Calculated properties

Within hybrid DFT (HSE06), Rb17CuC18O18N18 (space group C2) is found to have a calculated least direct gap of 4.92 eV and a calculated band gap with spin-orbit coupling of 4.88 eV. PdV2F12 (space group P-1) was studied in r2SCAN+U+rVV10, where its calculated least direct gap equals 1.69 eV. Sr3Rh2O9 (space group R-3c) was studied in hybrid DFT (HSE06), where its calculated least direct gap equals 2.10 eV. BaPrAlTiO6 (space group P21/m) was studied in hybrid DFT (HSE06) (remark: 4f levels left out), where its calculated least direct gap equals 4.31 eV and its calculated band gap with spin-orbit coupling equals 4.30 eV.